{"compound": "Bi4SiSe7", "space_group": "P-3m1", "method": "r2SCAN+rVV10 shifted to the HSE06 gap", "long-wavelength refractive index": 4.43, "optical permittivity ε_opt": 19.6, "index of refraction at 589 nm": 5.64, "birefringence Δn at long wavelengths": 0.214, "Δn at 589 nm": 0.230, "direct optical absorption onset E_onset at 1 μm⁻¹ [eV]": 1.22}
{"compound": "RbY(SO4)2", "space_group": "P2/c", "method": "r2SCAN shifted to the HSE06 gap", "long-wavelength refractive index": 1.61, "optical permittivity ε_opt": 2.59, "index of refraction at 589 nm": 1.62, "birefringence Δn at long wavelengths": 0.042, "Δn at 589 nm": 0.044, "Abbe number V_d": 77}
{"compound": "NaBi(SeO4)2", "space_group": "C2/m", "method": "r2SCAN shifted to the HSE06 gap", "long-wavelength refractive index": 1.81, "optical permittivity ε_opt": 3.28, "index of refraction at 589 nm": 1.85, "birefringence Δn at long wavelengths": 0.045, "Δn at 589 nm": 0.046, "Abbe number V_d": 30}
{"compound": "Ba2UO2(PO4)2", "space_group": "P-1", "method": "r2SCAN shifted to the HSE06 gap", "long-wavelength refractive index": 1.72, "optical permittivity ε_opt": 2.96, "index of refraction at 589 nm": 1.75, "birefringence Δn at long wavelengths": 0.072, "Δn at 589 nm": 0.067, "Abbe number V_d": 39}
{"compound": "C10H15Cl", "space_group": "P-1", "method": "r2SCAN+rVV10 shifted to the HSE06 gap", "long-wavelength refractive index": 1.66, "optical permittivity ε_opt": 2.77, "index of refraction at 589 nm": 1.68, "birefringence Δn at long wavelengths": 0.062, "Δn at 589 nm": 0.066, "Abbe number V_d": 65}
{"compound": "Ba(OH)F", "space_group": "Pmn21", "method": "r2SCAN shifted to the HSE06 gap", "long-wavelength refractive index": 1.54, "optical permittivity ε_opt": 2.37, "index of refraction at 589 nm": 1.55, "birefringence Δn at long wavelengths": 0.017, "Δn at 589 nm": 0.020, "Abbe number V_d": 62}
{"compound": "KGe3As3", "space_group": "Pnma", "method": "r2SCAN+rVV10 shifted to the HSE06 gap", "long-wavelength refractive index": 3.35, "optical permittivity ε_opt": 11.2, "index of refraction at 589 nm": 4.00, "birefringence Δn at long wavelengths": 0.332, "Δn at 589 nm": 0.747, "direct optical absorption onset E_onset at 1 μm⁻¹ [eV]": 1.42}
{"compound": "EuYF5", "space_group": "C2/c", "method": "r2SCAN shifted to the HSE06 gap", "long-wavelength refractive index": 1.58, "optical permittivity ε_opt": 2.51, "index of refraction at 589 nm": 1.60, "birefringence Δn at long wavelengths": 0.014, "Δn at 589 nm": 0.015, "Abbe number V_d": 39}
{"compound": "ScCrAsO6", "space_group": "P42nm", "method": "r2SCAN+U shifted to the HSE06 gap", "long-wavelength refractive index": 2.44, "optical permittivity ε_opt": 5.93, "index of refraction at 589 nm": 2.88, "birefringence Δn at long wavelengths": 0.003, "Δn at 589 nm": 0.346, "direct optical absorption onset E_onset at 1 μm⁻¹ [eV]": 1.68}
{"compound": "MgVF6", "space_group": "C2/m", "method": "r2SCAN+U shifted to the HSE06 gap", "long-wavelength refractive index": 1.52, "optical permittivity ε_opt": 2.31, "index of refraction at 589 nm": 1.54, "birefringence Δn at long wavelengths": 0.021, "Δn at 589 nm": 0.021, "Abbe number V_d": 34}
{"compound": "HgIn4P4S", "space_group": "R3m", "method": "r2SCAN+rVV10 shifted to the HSE06 gap", "long-wavelength refractive index": 2.98, "optical permittivity ε_opt": 8.90, "index of refraction at 589 nm": 3.28, "birefringence Δn at long wavelengths": 0.052, "Δn at 589 nm": 0.108, "direct optical absorption onset E_onset at 1 μm⁻¹ [eV]": 1.26}
{"compound": "C8H22MnSi2", "space_group": "P-1", "method": "r2SCAN+rVV10 shifted to the HSE06 gap", "long-wavelength refractive index": 1.66, "optical permittivity ε_opt": 2.77, "index of refraction at 589 nm": 1.69, "birefringence Δn at long wavelengths": 0.033, "Δn at 589 nm": 0.040, "Abbe number V_d": 39}
{"compound": "CrCoSi", "space_group": "Pnma", "method": "r2SCAN shifted to the HSE06 gap", "long-wavelength refractive index": 5.15, "optical permittivity ε_opt": 26.6, "index of refraction at 589 nm": 5.18, "birefringence Δn at long wavelengths": 0.079, "Δn at 589 nm": 1.231, "direct optical absorption onset E_onset at 1 μm⁻¹ [eV]": 0.90}
{"compound": "La5FeRe3O16", "space_group": "P-1", "method": "r2SCAN+U shifted to the HSE06 gap", "long-wavelength refractive index": 2.43, "optical permittivity ε_opt": 5.92, "index of refraction at 589 nm": 2.69, "birefringence Δn at long wavelengths": 0.217, "Δn at 589 nm": 0.805, "direct optical absorption onset E_onset at 1 μm⁻¹ [eV]": 1.60}
{"compound": "C38H38O4", "space_group": "P-1", "method": "r2SCAN+rVV10 shifted to the HSE06 gap", "long-wavelength refractive index": 1.79, "optical permittivity ε_opt": 3.21, "index of refraction at 589 nm": 1.85, "birefringence Δn at long wavelengths": 0.282, "Δn at 589 nm": 0.345, "Abbe number V_d": 17}
{"compound": "C8H12NNaO10", "space_group": "P-1", "method": "r2SCAN+rVV10 shifted to the HSE06 gap", "long-wavelength refractive index": 1.67, "optical permittivity ε_opt": 2.80, "index of refraction at 589 nm": 1.71, "birefringence Δn at long wavelengths": 0.242, "Δn at 589 nm": 0.275, "Abbe number V_d": 21}
{"compound": "Li11TiP5", "space_group": "Cm", "method": "r2SCAN shifted to the HSE06 gap", "long-wavelength refractive index": 2.77, "optical permittivity ε_opt": 7.65, "index of refraction at 589 nm": 3.50, "birefringence Δn at long wavelengths": 0.205, "Δn at 589 nm": 0.620, "direct optical absorption onset E_onset at 1 μm⁻¹ [eV]": 1.70}
{"compound": "GdSiTe3", "space_group": "R-3", "method": "r2SCAN+rVV10 shifted to the HSE06 gap", "long-wavelength refractive index": 2.90, "optical permittivity ε_opt": 8.41, "index of refraction at 589 nm": 3.47, "birefringence Δn at long wavelengths": 0.310, "Δn at 589 nm": 0.583, "direct optical absorption onset E_onset at 1 μm⁻¹ [eV]": 1.73}
{"compound": "RbCaVBr6", "space_group": "P312", "method": "r2SCAN+U+rVV10 shifted to the HSE06 gap", "long-wavelength refractive index": 1.76, "optical permittivity ε_opt": 3.10, "index of refraction at 589 nm": 1.81, "birefringence Δn at long wavelengths": 0.021, "Δn at 589 nm": 0.027, "Abbe number V_d": 17}
{"compound": "K2SiAs2", "space_group": "Ibam", "method": "r2SCAN+rVV10 shifted to the HSE06 gap", "long-wavelength refractive index": 2.46, "optical permittivity ε_opt": 6.05, "index of refraction at 589 nm": 2.79, "birefringence Δn at long wavelengths": 0.397, "Δn at 589 nm": 0.659, "direct optical absorption onset E_onset at 1 μm⁻¹ [eV]": 2.15}
{"compound": "NaClO2·3H2O", "space_group": "P-1", "method": "r2SCAN+rVV10 shifted to the HSE06 gap", "long-wavelength refractive index": 1.52, "optical permittivity ε_opt": 2.30, "index of refraction at 589 nm": 1.53, "birefringence Δn at long wavelengths": 0.159, "Δn at 589 nm": 0.169, "Abbe number V_d": 58}
{"compound": "CeCr3(BO3)4", "space_group": "R32", "method": "r2SCAN+U shifted to the HSE06 gap", "long-wavelength refractive index": 1.89, "optical permittivity ε_opt": 3.56, "index of refraction at 589 nm": 1.92, "birefringence Δn at long wavelengths": 0.073, "Δn at 589 nm": 0.076, "Abbe number V_d": 41}
{"compound": "MgHfNi2Bi2", "space_group": "I-42d", "method": "r2SCAN shifted to the HSE06 gap + spin-orbit coupling", "long-wavelength refractive index": 5.07, "optical permittivity ε_opt": 25.7, "index of refraction at 589 nm": 4.39, "birefringence Δn at long wavelengths": 0.033, "Δn at 589 nm": 0.158, "direct optical absorption onset E_onset at 1 μm⁻¹ [eV]": 0.44}
{"compound": "CsBaRhH6", "space_group": "F-43m", "method": "r2SCAN shifted to the HSE06 gap", "long-wavelength refractive index": 1.90, "optical permittivity ε_opt": 3.61, "index of refraction at 589 nm": 1.96, "Abbe number V_d": 23, "direct optical absorption onset E_onset at 1 μm⁻¹ [eV]": 4.03, "theoretical absorption onset energy minus bandgap [eV]": 0.00}